## HfMo2C2 [R-3m, no. 166]
PBEsol results
mass per unit volume: 10.78 g cm⁻³
mean nearest-neighbour (NN) spacing: 2.142 angstrom
unit cell dimension a: 3.081 angstrom
lattice constant c: 22.17 angstrom
average of the 3 shortest interatomic distances from the Mo site: 2.110 angstrom

## B2Al3N4P [I-4m2, no. 119]
r²SCAN results
mass per unit volume: 3.220 g cm⁻³
mean nearest-neighbour (NN) spacing: 1.822 angstrom
unit cell dimension a: 3.019 angstrom
lattice constant c: 21.45 angstrom
average of the 2 shortest interatomic distances from the B site: 1.736 angstrom

## Hf3Fe [P4/mmm]
r²SCAN results
mass per unit volume: 13.00 g cm⁻³
mean nearest-neighbour (NN) spacing: 2.829 angstrom
unit cell dimension a: 3.204 angstrom
lattice constant c: 7.357 angstrom
shortest Fe nearest-neighbor distance: 2.730 angstrom

## CeIrCoSi2 [F222, no. 22]
PBEsol results
mass per unit volume: 9.493 g cm⁻³
mean nearest-neighbour (NN) spacing: 2.451 angstrom
unit cell dimension a: 5.608 angstrom
lattice parameter b: 9.871 angstrom
lattice constant c: 16.97 angstrom

## CF4 [C2/c]
r2SCAN+D3(BJ) results
mass per unit volume: 2.312 g cm⁻³
interaxial angle β in the conventional cell: 119.6 °

## Ca2PtNi3P4 [P-4m2, no. 115]
PBEsol results
mass per unit volume: 6.523 g cm⁻³
mean nearest-neighbour (NN) spacing: 2.421 angstrom
unit cell dimension a: 3.964 angstrom
lattice constant c: 9.316 angstrom
average of the 4 shortest interatomic distances from the Pt site: 2.396 angstrom

## BaPdPt2O6 [Cmmm]
r²SCAN results
remark: doubtful: two programs disagree under PBEsol
mass per unit volume: 9.350 g cm⁻³

## Cu3AgAl3 [P1, no. 1], ordered, space group P1, 42% unlike pairs
r²SCAN results
mass per unit volume: 6.559 g cm⁻³
mean nearest-neighbour (NN) spacing: 2.580 angstrom
unit cell dimension a: 5.944 angstrom
lattice parameter b: 6.005 angstrom
lattice constant c: 6.043 angstrom

## Li2RaSiSe4 [I-42m, no. 121]
PBEsol results
mass per unit volume: 4.772 g cm⁻³
mean nearest-neighbour (NN) spacing: 2.506 angstrom
unit cell dimension a: 6.953 angstrom
lattice constant c: 8.404 angstrom
average of the 4 shortest interatomic distances from the Si site: 2.285 angstrom

## CaSnZn2O4 [Imm2, no. 44]
rev-vdW-DF2 results
mass per unit volume: 4.583 g cm⁻³
mean nearest-neighbour (NN) spacing: 2.072 angstrom
unit cell dimension a: 5.690 angstrom
lattice parameter b: 5.699 angstrom
lattice constant c: 7.900 angstrom
average of the 4 shortest interatomic distances from the Ca site: 2.289 angstrom

## PtCo4Ni3 [P3m1, no. 156]
r²SCAN results
mass per unit volume: 10.98 g cm⁻³
mean nearest-neighbour (NN) spacing: 2.467 angstrom
unit cell dimension a: 2.549 angstrom
lattice constant c: 16.31 angstrom
average of the 12 shortest interatomic distances from the Pt site: 2.609 angstrom

## W3VCrN5 [R3m, no. 160]
r²SCAN results
remark: not the ground state
mass per unit volume: 12.43 g cm⁻³
mean nearest-neighbour (NN) spacing: 2.113 angstrom
unit cell dimension a: 2.869 angstrom
lattice constant c: 40.73 angstrom
average of the 6 shortest interatomic distances from the W site: 2.193 angstrom